Task: estimate the hybrid DFT (HSE06) result for Sc_Hf–W_Hf in m-hafnium dioxide (charge 0, spin 1/2, about C1 symmetry, nucleus: Sc with 7 O at 2.05 to 2.31 Å, part of the defect, 3.26 Å from the atom with the most spin) (remark: transition-metal guests' couplings missed their lab check).
Answer: ⁴⁵Sc hyperfine tensor eigenvalue closest to zero 7.85 MHz, intermediate-magnitude principal value of the ⁴⁵Sc hyperfine tensor 8.50 MHz, largest-magnitude principal ⁴⁵Sc HFCC 11.2 MHz and core-polarisation contribution to A_iso(⁴⁵Sc) -0.13 MHz